Calculated properties

CaLaPt$_{4}$In$_{2}$(11$\bar{2}$0) in P$\bar{6}$m2, 11.5 Å film by HSE06 -> average DOS within approximately ±0.2 eV of the Fermi level 0.352 states/eV per atom
TiTaC2 in P-3m1, (10-10) surface, 8.9 Å film by PBEsol -> average DOS within approximately ±0.2 eV of the Fermi level 0.336 states/eV per atom
Fe$_{8}$Ga in I4/mmm by BEEF-vdW -> average DOS within approximately ±0.2 eV of the Fermi level 0.858 states/eV per atom, electron spin polarization in an energy window around E$_{F}$ -35.33 %, highest spin moment of any atom 2.468 Bohr magnetons
SrZn$_{2}$Sn$_{2}$(010) in P2$_{1}$/m, 9.0 Å film by PBEsol -> average DOS within approximately ±0.2 eV of the Fermi level 0.322 states/eV per atom
Ti4VGe3 in I4/mcm, (101) surface, 8.8 Å film by HSE06 -> average DOS within approximately ±0.2 eV of the Fermi level 0.510 states/eV per atom
FePtNi(001) in C2, 10.6 Å film by r²SCAN -> average DOS within approximately ±0.2 eV of the Fermi level 0.712 states/eV per atom, electron spin polarization in an energy window around E$_{F}$ -62.44 %, highest spin moment of any atom 3.389 Bohr magnetons
LaYAgAl in P4mm, (110) surface, 7.6 Å film by rev-vdW-DF2 -> average DOS within approximately ±0.2 eV of the Fermi level 1.056 states/eV per atom
Nb$_{6}$NiCu(100) in I4/mmm, 11.6 Å film by PBEsol -> average DOS within approximately ±0.2 eV of the Fermi level 1.110 states/eV per atom
Sc$_{4}$AsSe$_{4}$(110) in I4/m, 12.0 Å film by GAM -> average DOS within approximately ±0.2 eV of the Fermi level 0.362 states/eV per atom
IrPt$_{4}$Ni$_{5}$ in P4/mmm by PBEsol -> average DOS within approximately ±0.2 eV of the Fermi level 1.488 states/eV per atom, electron spin polarization in an energy window around E$_{F}$ -23.85 %, shear modulus (VRH average) 113.1 GPa, modulus of elasticity (Hill average) 296.8 GPa, elastic stiffness c11 449.5 GPa, elastic stiffness c12 161.3 GPa
CoPtCu in I4mm by PBEsol -> average DOS within approximately ±0.2 eV of the Fermi level 0.916 states/eV per atom, mean magnitude of the group velocity on the Fermi surface 3.377 10⁵ m/s, electron spin polarization in an energy window around E$_{F}$ -61.30 %, highest spin moment of any atom 1.806 Bohr magnetons
Pt$_{2}$Ni$_{5}$(100) in C2/m, 4.0 Å film by HSE06 -> average DOS within approximately ±0.2 eV of the Fermi level 0.150 states/eV per atom, electron spin polarization in an energy window around E$_{F}$ 53.92 %, highest spin moment of any atom 1.360 Bohr magnetons
ScZr$_{4}$Ru$_{5}$ in P4/mmm by MS-PBEl -> average DOS within approximately ±0.2 eV of the Fermi level 0.276 states/eV per atom
NbIr8 in I4/mmm, (110) surface, 11.6 Å film by LDA -> average DOS within approximately ±0.2 eV of the Fermi level 1.140 states/eV per atom
Y$_{3}$PtPd$_{2}$In$_{3}$(10$\bar{1}$0) in P$\bar{6}$2m, 13.1 Å film by r2SCAN+SOC (remark: doubtful) -> average DOS within approximately ±0.2 eV of the Fermi level 0.650 states/eV per atom
La$_{2}$Cu$_{2}$GeSn(11$\bar{2}$0) in P$\bar{6}$m2, 6.6 Å film by LDA -> average DOS within approximately ±0.2 eV of the Fermi level 0.872 states/eV per atom
CoGa$_{2}$(010) in Fddd, 6.5 Å film by PBEsol -> average DOS within approximately ±0.2 eV of the Fermi level 0.810 states/eV per atom
WPt$_{5}$(100) in Cmmm, 3.9 Å film by r²SCAN -> average DOS within approximately ±0.2 eV of the Fermi level 0.829 states/eV per atom
Mn2Ga2Ge in P-3m1, (10-10) surface, 10.6 Å film by PBEsol -> average DOS within approximately ±0.2 eV of the Fermi level 0.579 states/eV per atom, electron spin polarization in an energy window around E$_{F}$ 18.28 %, highest spin moment of any atom 3.124 Bohr magnetons
HfPtPd$_{2}$(100) in I4/mmm, 9.9 Å film by BEEF-vdW -> average DOS within approximately ±0.2 eV of the Fermi level 0.381 states/eV per atom
Co$_{4}$Pt$_{3}$(101) in I4/mmm, 7.9 Å film by r2SCAN+rVV10 -> average DOS within approximately ±0.2 eV of the Fermi level 0.945 states/eV per atom, electron spin polarization in an energy window around E$_{F}$ -55.22 %, highest spin moment of any atom 2.188 Bohr magnetons
CoPd, film, in (0001) orientation,, about 8 Å thick ({111} on the underlying cubic axes), with Pt for the outermost Pd by PBEsol -> average DOS within approximately ±0.2 eV of the Fermi level 1.018 states/eV per atom, electron spin polarization in an energy window around E$_{F}$ -60.05 %, highest spin moment of any atom 1.876 Bohr magnetons
CaIrGaSn in Cmc2$_{1}$ by r²SCAN -> average DOS within approximately ±0.2 eV of the Fermi level 0.444 states/eV per atom
BaCu2Si in P63/mmc, (10-10) surface, 3.6 Å film by r²SCAN (remark: doubtful) -> average DOS within approximately ±0.2 eV of the Fermi level 0.364 states/eV per atom